{"compound": "potassium metatitanate (K2TiO3)", "space_group": "Cmcm", "method": "HSE06, of the electrons alone, at long wavelengths", "linear birefringence": 0.154, "optical refractive index": 1.718}